Relaxed structures from a DFT study of Si on As's site at the Ga core of the Lomer edge dislocation in GaAs (F-43m)

They can include metastable forms and reference structures, such as a clean host or a free molecule. Learned potentials proposed many of the starting structures, and made any amorphous part.

The defect in the dipole's cell (As279Ga280Si, charge +1), relaxed in r2SCAN:
560
Lattice="19.9079 -20.1493 -2.0116 19.9108 20.1493 1.9971 0 0 16.0337" pbc="T T T"
Ga 19.957 -17.998 -0.011
As 22.057 -16.593 -0.016
As 18.07 -16.512 -0.012
Ga 20.448 -12.256 -0.014
Ga 24.437 -12.309 -0.016
Ga 16.549 -12.137 -0.009
Ga 12.63 -11.971 -0.005
As 26.514 -10.899 -0.014
As 18.536 -10.755 -0.012
As 22.461 -10.823 -0.016
As 10.611 -10.665 -0.002
As 14.636 -10.67 -0.009
Ga 8.623 -6.668 0.003
Ga 12.608 -6.665 -0.006
Ga 16.511 -6.561 -0.011
Ga 20.377 -6.478 -0.012
Ga 24.383 -6.474 -0.013
Ga 28.468 -6.384 -0.013
Ga 32.578 -6.38 -0.013
As 10.61 -5.361 -0.003
As 6.716 -5.218 0.001
As 14.513 -5.219 -0.008
As 18.365 -5.034 -0.01
As 22.324 -5.027 -0.011
As 26.358 -4.977 -0.012
As 34.687 -4.973 -0.013
As 30.522 -4.856 -0.013
Ga 9.402 -1.243 -0.007
Ga 11.838 -1.235 -0.003
Ga 5.535 -0.813 -0.004
Ga 15.679 -0.815 -0.007
Ga 1.539 -0.735 -0.004
Ga 19.695 -0.739 -0.008
Ga 23.73 -0.697 -0.009
Ga 37.318 -0.693 -0.015
Ga 27.819 -0.619 -0.011
Ga 33.227 -0.617 -0.014
As 19.547 -19.402 1.992
Ga 22.271 -15.152 1.977
Ga 18.293 -15.095 1.991
As 24.36 -13.757 1.992
As 20.333 -13.681 1.988
As 16.474 -13.514 1.995
Ga 18.54 -9.361 1.991
Ga 22.462 -9.376 1.988
Ga 26.503 -9.407 1.987
Ga 10.613 -9.323 2.002
Ga 14.634 -9.325 1.995
As 8.599 -8.01 2.005
As 12.622 -8.008 1.997
As 16.585 -7.929 1.993
As 20.478 -7.902 1.992
As 24.468 -7.935 1.991
As 28.51 -7.881 1.991
Ga 10.627 -4.03 2.002
Ga 6.835 -3.853 2.006
Ga 14.4 -3.857 1.995
Ga 18.169 -3.622 1.994
Ga 22.136 -3.596 1.994
Ga 26.223 -3.521 1.992
Ga 34.825 -3.518 1.991
Ga 30.524 -3.362 1.991
As 8.791 -2.516 1.994
As 12.447 -2.513 2.002
As 5.105 -2.208 2.001
As 16.12 -2.207 1.997
As 20.055 -2.144 1.996
As 24.061 -2.115 1.995
As 36.984 -2.113 1.989
As 28.223 -2.021 1.993
As 32.823 -2.02 1.991
Ga 13.029 1.928 2
Ga 8.14 1.951 1.997
Ga 4.152 2.137 1.997
Ga 17.177 2.102 1.998
Ga 21.191 2.149 1.997
Ga 25.128 2.209 1.996
Ga 35.92 2.21 1.988
Ga 28.789 2.687 1.993
Ga 32.256 2.687 1.992
As 10.621 3.092 1.998
Si 6.253 3.46 1.99
As 14.993 3.463 2.001
As 19.098 3.586 1.999
As 23.068 3.642 1.998
As 26.767 3.94 1.995
As 34.278 3.939 1.991
As 30.522 4.285 1.993
Ga 8.606 7.697 1.997
Ga 12.63 7.716 1.999
Ga 16.703 7.863 2
Ga 20.694 7.901 1.999
Ga 24.588 8.013 1.998
Ga 28.505 8.178 1.996
As 10.614 9.238 1.998
As 14.626 9.264 1.999
As 18.681 9.336 2
As 22.603 9.401 1.999
As 26.498 9.478 1.999
Ga 24.627 13.593 2
Ga 16.756 13.681 1.999
Ga 20.758 13.675 1.998
As 18.812 15.126 1.998
As 22.77 15.116 1.997
Ga 6.412 4.854 3.943
Ga 19.95 -18.003 3.995
As 22.044 -16.572 3.988
As 18.069 -16.51 3.996
Ga 20.448 -12.256 3.991
Ga 24.436 -12.297 3.986
Ga 16.549 -12.137 3.999
Ga 12.63 -11.971 4.004
As 26.514 -10.894 3.993
As 18.536 -10.755 3.995
As 22.457 -10.819 3.993
As 10.611 -10.664 4.006
As 14.636 -10.67 4
Ga 8.623 -6.668 4.01
Ga 12.608 -6.666 4.002
Ga 16.511 -6.561 3.998
Ga 20.377 -6.478 3.996
Ga 24.383 -6.474 3.995
Ga 28.468 -6.384 3.995
Ga 32.578 -6.38 3.995
As 10.611 -5.361 4.004
As 6.716 -5.218 4.007
As 14.513 -5.219 4
As 18.365 -5.034 3.998
As 22.324 -5.027 3.998
As 26.358 -4.977 3.996
As 34.687 -4.973 3.995
As 30.522 -4.856 3.996
Ga 9.403 -1.246 4.006
Ga 11.838 -1.235 4.004
Ga 5.538 -0.812 4.008
Ga 15.679 -0.815 4.001
Ga 1.542 -0.735 4.008
Ga 19.695 -0.739 4.001
Ga 23.73 -0.697 3.999
Ga 37.318 -0.693 3.993
Ga 27.819 -0.619 3.997
Ga 33.227 -0.617 3.995
As 7.737 0.508 3.982
As 13.485 0.533 4
As 3.658 0.702 3.981
As 17.559 0.698 4.002
As 21.589 0.749 4.001
As 25.623 0.822 4
As 35.423 0.823 3.992
As 29.279 1.35 3.997
As 31.766 1.35 3.997
Ga 10.612 4.632 3.994
Ga 14.825 4.909 4.003
Ga 18.88 5.009 4.003
Ga 22.847 5.057 4.003
Ga 26.676 5.312 4
Ga 34.371 5.311 3.995
Ga 30.523 5.584 3.998
As 8.577 6.203 4.008
As 12.65 6.21 4.003
As 16.792 6.409 4.005
As 20.81 6.479 4.004
As 24.662 6.637 4.002
As 28.513 6.845 4
As 32.533 6.845 3.996
Ga 10.616 10.741 4.002
Ga 14.636 10.754 4.003
Ga 18.677 10.781 4.004
Ga 22.598 10.794 4.003
Ga 26.503 10.824 4.004
As 16.67 12.221 4.003
As 24.553 12.224 4.003
As 12.627 12.273 4.003
As 20.659 12.252 4.002
Ga 22.969 16.53 4.001
Ga 19.005 16.559 4.001
As 21.083 18.009 4
As 19.545 -19.401 6.001
Ga 22.263 -15.151 5.994
Ga 18.292 -15.095 6
As 24.35 -13.75 5.993
As 20.33 -13.678 5.997
As 16.474 -13.513 6.003
Ga 18.54 -9.362 6
Ga 22.461 -9.373 5.997
Ga 26.503 -9.403 5.996
Ga 10.613 -9.322 6.01
Ga 14.634 -9.325 6.004
As 8.599 -8.009 6.013
As 12.622 -8.008 6.005
As 16.585 -7.929 6.002
As 20.477 -7.9 6
As 24.468 -7.934 5.999
As 28.511 -7.88 6
Ga 10.628 -4.032 6.01
Ga 6.836 -3.857 6.013
Ga 14.399 -3.858 6.004
Ga 18.169 -3.623 6.002
Ga 22.136 -3.596 6.002
Ga 26.223 -3.521 6
Ga 34.824 -3.518 5.999
Ga 30.523 -3.362 6
As 8.792 -2.521 6.005
As 12.447 -2.513 6.01
As 5.105 -2.213 6.007
As 16.121 -2.208 6.004
As 20.055 -2.144 6.004
As 24.061 -2.115 6.003
As 36.983 -2.113 5.997
As 28.223 -2.021 6.001
As 32.822 -2.02 5.999
Ga 8.168 1.892 5.994
Ga 13.034 1.911 6.006
Ga 4.059 2.085 5.996
Ga 17.174 2.1 6.006
Ga 21.19 2.148 6.005
Ga 25.127 2.209 6.005
Ga 35.919 2.21 5.996
Ga 28.789 2.687 6.002
Ga 32.256 2.687 6.001
As 10.61 3.099 6.001
As 6.235 3.462 5.997
As 14.986 3.462 6.008
As 19.095 3.585 6.007
As 23.067 3.642 6.007
As 26.767 3.94 6.004
As 34.278 3.939 5.999
As 30.522 4.285 6.002
Ga 8.607 7.709 5.999
Ga 12.63 7.715 6.005
Ga 16.703 7.863 6.008
Ga 20.694 7.901 6.008
Ga 24.588 8.013 6.007
Ga 28.505 8.179 6.005
As 10.617 9.242 6.009
As 14.626 9.263 6.008
As 18.681 9.336 6.008
As 22.603 9.401 6.007
As 26.498 9.479 6.007
Ga 24.627 13.593 6.007
Ga 16.756 13.681 6.007
Ga 20.758 13.675 6.006
As 18.812 15.126 6.005
As 22.77 15.116 6.005
Ga 19.946 -18.004 8.006
As 22.041 -16.57 8.001
As 18.069 -16.509 8.005
Ga 20.446 -12.255 8.002
Ga 24.437 -12.297 8
Ga 16.548 -12.137 8.008
Ga 12.629 -11.97 8.012
As 26.512 -10.892 8.002
As 18.536 -10.754 8.004
As 22.458 -10.819 8.001
As 10.611 -10.664 8.015
As 14.636 -10.67 8.008
Ga 8.624 -6.668 8.019
Ga 12.608 -6.667 8.011
Ga 16.511 -6.561 8.006
Ga 20.376 -6.476 8.004
Ga 24.383 -6.473 8.004
Ga 28.468 -6.383 8.004
Ga 32.579 -6.379 8.004
As 10.612 -5.362 8.013
As 6.715 -5.219 8.016
As 14.513 -5.22 8.008
As 18.364 -5.034 8.006
As 22.324 -5.027 8.006
As 26.358 -4.976 8.005
As 34.687 -4.973 8.003
As 30.522 -4.855 8.004
Ga 9.401 -1.244 8.011
Ga 11.836 -1.239 8.013
Ga 5.542 -0.825 8.013
Ga 15.682 -0.818 8.009
Ga 1.531 -0.743 8.014
Ga 19.695 -0.74 8.009
Ga 23.73 -0.697 8.008
Ga 37.316 -0.695 8.001
Ga 27.819 -0.619 8.006
Ga 33.226 -0.618 8.003
As 7.739 0.513 8.005
As 13.485 0.528 8.012
As 3.664 0.691 8.008
As 17.558 0.698 8.01
As 21.588 0.749 8.009
As 25.623 0.822 8.009
As 35.423 0.823 8.001
As 29.279 1.35 8.006
As 31.766 1.35 8.005
Ga 10.611 4.626 8.006
Ga 6.408 4.891 8.004
Ga 14.822 4.907 8.011
Ga 18.878 5.008 8.011
Ga 22.846 5.057 8.011
Ga 26.675 5.312 8.008
Ga 34.37 5.311 8.003
Ga 30.523 5.584 8.006
As 8.58 6.205 8.008
As 12.646 6.208 8.011
As 16.789 6.408 8.012
As 20.809 6.478 8.012
As 24.661 6.637 8.011
As 28.513 6.845 8.009
As 32.532 6.846 8.005
Ga 10.617 10.744 8.011
Ga 14.635 10.753 8.011
Ga 18.676 10.781 8.012
Ga 22.598 10.794 8.012
Ga 26.503 10.824 8.012
As 16.67 12.22 8.011
As 24.553 12.224 8.01
As 12.627 12.274 8.012
As 20.658 12.251 8.01
Ga 22.967 16.526 8.011
Ga 19.001 16.555 8.01
As 21.08 18.005 8.006
As 19.545 -19.401 10.012
Ga 22.262 -15.15 10.01
Ga 18.291 -15.095 10.011
As 20.33 -13.677 10.007
As 24.35 -13.749 10.005
As 16.474 -13.513 10.012
Ga 18.54 -9.361 10.009
Ga 22.46 -9.372 10.005
Ga 26.503 -9.403 10.009
Ga 10.612 -9.322 10.02
Ga 14.634 -9.324 10.013
As 8.599 -8.008 10.023
As 12.622 -8.008 10.015
As 16.585 -7.929 10.01
As 20.477 -7.9 10.008
As 24.467 -7.933 10.008
As 28.51 -7.88 10.008
Ga 10.623 -4.031 10.019
Ga 6.836 -3.859 10.023
Ga 14.399 -3.858 10.012
Ga 18.169 -3.623 10.011
Ga 22.136 -3.597 10.011
Ga 26.223 -3.521 10.01
Ga 34.823 -3.519 10.008
Ga 30.523 -3.363 10.009
As 8.79 -2.519 10.01
As 12.446 -2.516 10.019
As 5.106 -2.215 10.017
As 16.121 -2.209 10.014
As 20.055 -2.145 10.013
As 24.061 -2.115 10.012
As 36.983 -2.113 10.006
As 28.222 -2.021 10.01
As 32.822 -2.02 10.008
Ga 8.184 1.898 10.011
Ga 13.04 1.907 10.017
Ga 4.052 2.089 10.015
Ga 17.175 2.099 10.015
Ga 21.19 2.148 10.014
Ga 25.127 2.209 10.013
Ga 35.919 2.21 10.005
Ga 28.789 2.687 10.01
Ga 32.256 2.687 10.009
As 10.613 3.1 10.015
As 6.238 3.453 10.009
As 14.987 3.463 10.018
As 19.095 3.585 10.016
As 23.066 3.642 10.015
As 26.766 3.94 10.012
As 34.278 3.939 10.008
As 30.522 4.285 10.01
Ga 8.601 7.707 10.014
Ga 12.627 7.713 10.016
Ga 16.701 7.862 10.016
Ga 20.693 7.901 10.016
Ga 24.588 8.013 10.015
Ga 28.505 8.179 10.013
As 10.614 9.239 10.015
As 14.624 9.262 10.016
As 18.68 9.335 10.016
As 22.602 9.401 10.015
As 26.498 9.479 10.016
Ga 24.627 13.592 10.016
Ga 16.754 13.68 10.015
Ga 20.757 13.673 10.015
As 18.811 15.124 10.014
As 22.769 15.114 10.013
Ga 19.949 -18.002 12.017
As 22.044 -16.571 12.014
As 18.069 -16.509 12.014
Ga 20.447 -12.255 12.013
Ga 24.434 -12.294 12.013
Ga 16.548 -12.137 12.016
Ga 12.629 -11.97 12.021
As 26.513 -10.893 12.011
As 18.536 -10.755 12.013
As 22.456 -10.817 12.007
As 10.611 -10.664 12.023
As 14.636 -10.67 12.017
Ga 8.623 -6.668 12.03
Ga 12.608 -6.665 12.02
Ga 16.511 -6.561 12.014
Ga 20.378 -6.478 12.013
Ga 24.383 -6.474 12.013
Ga 28.468 -6.384 12.013
Ga 32.578 -6.38 12.012
As 10.611 -5.361 12.022
As 6.715 -5.218 12.026
As 14.513 -5.219 12.017
As 18.365 -5.035 12.015
As 22.324 -5.028 12.015
As 26.358 -4.977 12.013
As 34.686 -4.974 12.012
As 30.522 -4.856 12.013
Ga 9.402 -1.242 12.017
Ga 11.837 -1.239 12.021
Ga 5.541 -0.824 12.022
Ga 15.682 -0.819 12.019
Ga 1.53 -0.743 12.024
Ga 19.695 -0.74 12.017
Ga 23.73 -0.697 12.016
Ga 37.315 -0.695 12.01
Ga 27.819 -0.619 12.015
Ga 33.226 -0.618 12.012
As 7.738 0.514 12.014
As 13.485 0.528 12.024
As 3.664 0.692 12.021
As 17.558 0.698 12.019
As 21.588 0.749 12.018
As 25.623 0.822 12.017
As 35.422 0.823 12.01
As 29.279 1.35 12.014
As 31.765 1.35 12.014
Ga 10.611 4.626 12.024
Ga 6.407 4.892 12.018
Ga 14.822 4.907 12.022
Ga 18.878 5.008 12.02
Ga 22.846 5.057 12.019
Ga 26.675 5.312 12.017
Ga 34.37 5.311 12.012
Ga 30.523 5.584 12.014
As 8.58 6.205 12.02
As 12.646 6.208 12.021
As 16.789 6.408 12.021
As 20.809 6.478 12.02
As 24.661 6.637 12.019
As 28.513 6.845 12.017
As 32.532 6.846 12.013
Ga 10.617 10.744 12.019
Ga 14.635 10.753 12.02
Ga 18.675 10.78 12.02
Ga 22.597 10.793 12.02
Ga 26.503 10.824 12.021
As 16.669 12.22 12.019
As 24.553 12.223 12.02
As 12.627 12.274 12.019
As 20.658 12.251 12.019
Ga 22.966 16.524 12.018
Ga 19 16.554 12.018
As 21.08 18.004 12.016
As 19.546 -19.402 14.02
Ga 22.27 -15.15 14.027
Ga 18.293 -15.095 14.02
As 24.357 -13.752 14.003
As 20.332 -13.68 14.015
As 16.474 -13.514 14.02
Ga 18.54 -9.362 14.017
Ga 22.462 -9.375 14.016
Ga 26.503 -9.407 14.018
Ga 10.612 -9.322 14.028
Ga 14.634 -9.324 14.021
As 8.599 -8.01 14.032
As 12.622 -8.008 14.023
As 16.585 -7.929 14.019
As 20.478 -7.902 14.017
As 24.468 -7.935 14.017
As 28.51 -7.881 14.017
Ga 10.627 -4.03 14.029
Ga 6.835 -3.855 14.034
Ga 14.4 -3.858 14.02
Ga 18.17 -3.623 14.02
Ga 22.136 -3.596 14.019
Ga 26.223 -3.522 14.018
Ga 34.824 -3.519 14.016
Ga 30.523 -3.363 14.017
As 8.791 -2.518 14.016
As 12.447 -2.513 14.029
As 5.104 -2.212 14.027
As 16.121 -2.208 14.023
As 20.055 -2.144 14.021
As 24.062 -2.115 14.02
As 36.983 -2.113 14.015
As 28.223 -2.021 14.019
As 32.822 -2.02 14.016
Ga 8.167 1.896 14.029
Ga 13.034 1.911 14.028
Ga 4.059 2.087 14.033
Ga 17.174 2.1 14.024
Ga 21.19 2.148 14.022
Ga 25.127 2.209 14.021
Ga 35.919 2.21 14.014
Ga 28.789 2.687 14.019
Ga 32.256 2.687 14.018
As 10.61 3.1 14.029
As 6.234 3.465 14.021
As 14.986 3.462 14.027
As 19.095 3.585 14.024
As 23.066 3.642 14.023
As 26.766 3.94 14.02
As 34.278 3.939 14.016
As 30.522 4.285 14.019
Ga 8.607 7.71 14.03
Ga 12.63 7.716 14.026
Ga 16.702 7.863 14.025
Ga 20.694 7.901 14.024
Ga 24.588 8.013 14.023
Ga 28.505 8.178 14.021
As 10.617 9.242 14.021
As 14.626 9.263 14.024
As 18.681 9.335 14.025
As 22.603 9.401 14.024
As 26.498 9.479 14.024
Ga 24.627 13.592 14.025
Ga 16.754 13.68 14.023
Ga 20.756 13.673 14.023
As 18.811 15.124 14.022
As 22.769 15.114 14.022
As 7.734 0.509 16.032
As 13.484 0.533 16.035
As 3.656 0.702 16.045
As 17.558 0.698 16.028
As 21.589 0.749 16.026
As 25.623 0.822 16.025
As 35.423 0.823 16.018
As 29.279 1.35 16.023
As 31.766 1.35 16.022
Ga 10.61 4.633 16.037
Ga 14.825 4.909 16.031
Ga 18.879 5.009 16.028
Ga 22.847 5.057 16.028
Ga 26.676 5.312 16.025
Ga 34.37 5.311 16.02
Ga 30.523 5.584 16.023
As 8.576 6.204 16.019
As 12.65 6.21 16.028
As 16.791 6.409 16.029
As 20.81 6.479 16.029
As 24.661 6.637 16.027
As 28.513 6.845 16.025
As 32.532 6.845 16.022
Ga 10.616 10.741 16.029
Ga 14.636 10.754 16.028
Ga 18.676 10.781 16.029
Ga 22.598 10.793 16.029
Ga 26.502 10.823 16.029
As 16.67 12.221 16.028
As 24.553 12.223 16.029
As 12.626 12.273 16.028
As 20.659 12.251 16.028
Ga 22.965 16.526 16.026
Ga 19.001 16.555 16.026
As 21.079 18.005 16.026
Ga 6.406 4.858 16.081
